Calculated properties

| crystal | system | functional | d(Pt–OH) [Å] | minimum Pt–O(H2O) bond distance [Å] | max. platinum–water bond length r(Pt–O_w) [Å] |
|---|---|---|---|---|---|
| aqueous species Pt(OH)2(H2O)4²⁺ | singlet with an octahedral ligand arrangement | B3LYP-D4/C-PCM with no outer waters | 1.951 | 2.020 | 2.101 |